First-principles data

## rhombohedral Ca2PI(0001) on a rhombohedral Al2O3(0001) substrate
r2SCAN+rVV10 results
work of separation: 0.265 J/m2
shortest distance across the interface: 2.96 Å
interface dipole Δ: -0.987 eV

## orthorhombic FeAl3Si2(100) on a cubic RuAl(100) substrate, lattice match 3
r2SCAN+rVV10 results
work of separation: 6.17 J/m2
shortest distance across the interface: 2.37 Å
contact potential difference Φ(FeAl3Si2) − Φ(RuAl): 0.137 eV

## orthorhombic Ba2ZnAs2(010) on an orthorhombic Sc2Te3(001) substrate
r2SCAN+rVV10 results
work of separation: 0.622 J/m2
shortest distance across the interface: 2.68 Å
interface dipole Δ: -1.87 eV

## monolayer ZrSe3 on Tl(0001)
r2SCAN+rVV10 with HSE06 band edges results
remark: the sheet didn't stay whole; this method failed a lab check: a barrier's change between two contacts, against spectra
n-type barrier height: 0.442 eV
p-type barrier height: 0.782 eV

## monoclinic PbTi3O7(001) on a zircon-type HfSiO4(100) substrate
r2SCAN+rVV10 results
work of separation: 0.743 J/m2
shortest distance across the interface: 2.03 Å
interface dipole Δ: -1.65 eV

## P63/mmc Be(0001) on P-3m1 Pd3P2S8(0001)
r2SCAN+rVV10 with HSE06 band edges results
remark: this method failed a lab check: a barrier's change between two metals on one substrate
n-type barrier height: 1.19 eV
p-type barrier height: 1.33 eV

## Sr0.5Pb0.5Zr0.25Ti0.75O3–KNbO3 heterointerface, coherently strained to (001)-oriented Sr0.5Pb0.5Zr0.25Ti0.75O3
a dielectric-dependent hybrid + spin-orbit coupling results
remark: this method failed a lab check: barrier for electrons
ΔE_c (KNbO3 relative to Sr0.5Pb0.5Zr0.25Ti0.75O3): -0.563 eV

## fcc Ag(111) on an orthorhombic BaAu2P4(111) substrate
r2SCAN+rVV10 results
shortest distance across the interface: 2.48 Å
interface dipole Δ: 0.455 eV

## antiperovskite Sr3BiN(110) with a tetragonal V8N(100) overlayer
r2SCAN+rVV10 with HSE06 band edges results
remark: this method failed a lab check: a barrier's change between two metals on one substrate
n-type barrier height: 0.0444 eV

## bcc Nb(111) on an orthorhombic BiTi8O7(010) substrate
r2SCAN+rVV10 results
work of separation: 2.51 J/m2
shortest distance across the interface: 2.17 Å
contact potential difference Φ(Nb) − Φ(BiTi8O7): 0.464 eV

## P-43m Cu3VS4(110) on Fd-3m La2Zr2O7(110)
r2SCAN+rVV10 results
work of separation: 0.830 J/m2
shortest distance across the interface: 1.87 Å
interface dipole Δ: 0.790 eV

## trigonal TiSe2(0001) on a monoclinic SrSiO3(11-1) substrate
r2SCAN+rVV10 results
shortest distance across the interface: 1.89 Å
interface dipole Δ: 0.745 eV

## tetragonal FePt(001) on a zinc-blende ZnTe(100) substrate
r2SCAN+rVV10 results
shortest distance across the interface: 2.52 Å
interface dipole Δ: -1.19 eV

## GaAs0.375P0.625–Al0.1875Ga0.8125As heterointerface, coherently strained to (001)-oriented GaAs
HSE06 + spin-orbit coupling results
ΔE_c (Al0.1875Ga0.8125As relative to GaAs0.375P0.625): -0.0913 eV
ΔE_v (GaAs0.375P0.625 relative to Al0.1875Ga0.8125As): -0.0564 eV
calculated energy gap of GaAs0.375P0.625: 1.68 eV
calculated energy gap of Al0.1875Ga0.8125As: 1.53 eV

## monolayer LaOBr stacked on monolayer HfS2
r2SCAN+rVV10 with HSE06 band edges results
remark: this method failed a lab check: barrier for holes
ΔE_v (HfS2 relative to LaOBr): 1.02 eV

## Pm-3m ScPt(110) on P31c Si3N4(10-10)
r2SCAN+rVV10 with HSE06 band edges results
remark: this method failed a lab check: a barrier's change between two metals on one substrate
n-type barrier height: 3.97 eV
p-type barrier height: 2.17 eV

## wurtz-stannite Cu2HgSiS4(110) on an orthorhombic AlGaN2(110) [wurtzite (10-10)] substrate, lattice match 2
r2SCAN+rVV10 results
work of separation: 0.848 J/m2
shortest distance across the interface: 1.98 Å
interface dipole Δ: 0.696 eV

## cubic TaN(100) on a rhombohedral RbHoS2(10-14) substrate
r2SCAN+rVV10 results
shortest distance across the interface: 2.31 Å
interface dipole Δ: 0.539 eV

## trigonal Ge2Sb2Te5(0001)/rhombohedral MgAl2Se4(0001) interface
r2SCAN+rVV10 with HSE06 band edges results
ΔE_v (Ge2Sb2Te5 relative to MgAl2Se4): 0.619 eV
ΔE_c (Ge2Sb2Te5 relative to MgAl2Se4): -1.01 eV

## α-Ge3N4(10-10) on a perovskite GdScO3(001) substrate
r2SCAN+rVV10 results
work of separation: 2.48 J/m2
shortest distance across the interface: 1.74 Å
interface dipole Δ: 1.12 eV

## cubic LaSe(100) on a bcc Ta(110) substrate
r2SCAN+rVV10 results
work of separation: 1.89 J/m2
shortest distance across the interface: 2.72 Å
contact potential difference Φ(LaSe) − Φ(Ta): -2.65 eV

## fcc Au(111) on a monoclinic ScAl3N4(010) [wurtzite (11-20)] substrate
r2SCAN+rVV10 results
remark: this method failed a lab check: work of separation
work of separation: 1.36 J/m2

## L12 HfIr3(100) on a cubic LaN(100) substrate
r2SCAN+rVV10 results
shortest distance across the interface: 2.10 Å
interface dipole Δ: 2.78 eV

## C2/m BiSe2(100) on F-43m GaAs(100)
r2SCAN+rVV10 results
shortest distance across the interface: 2.42 Å
interface dipole Δ: -0.592 eV